Calculated properties

| Compound | Symmetry | Case | Theory | Remark | Result |
|---|---|---|---|---|---|
| Cd1 Zr4 | C2/m, #12 | - | PET-OMat-S (machine-learned potential) | - | bulk modulus 79 GPa |
| Co8 Ta2 Ti1 W1 | P-4m2, #115 | at p = 8 GPa | PBEsol+DMFT | - | largest lasting moment of a d shell in the paramagnet 0.291 μB; largest instantaneous moment of a d shell 1.615 μB; mass enhancement of the quasiparticles 1.405 |
| Al2 Ca2 S2 Se3 | P-3m1, #164 | - | PET-OMAD-S (machine-learned potential) | doubtful: it includes the strain energy of another functional's geometry | formation energy -1.4 eV per atom |
| Fe1 Ga1 Mn1 Ti1 | P-43m, #215 | - | r2SCAN | doubtful | formation energy -0.3 eV per atom |
| Al4 Ni1 Pt1 Ru2 | P4mm, #99 | - | PET-OMat-S (machine-learned potential) | - | volume 13 Å³ per atom |
| Al1 As1 B3 N3 | Pm, #6 | - | LDA | - | density of states within about 0.2 eV of the Fermi level 0.149 states/eV per atom |
| Al1 O3 Si1 | P-31m, #162 | - | HSE06 | - | volume 11 Å³ per atom |
| Cd5 Se1 Te4 | I-4, #82 | - | PBEsol+D3 | - | hole mass (harmonic mean over directions) 0.157 m_e |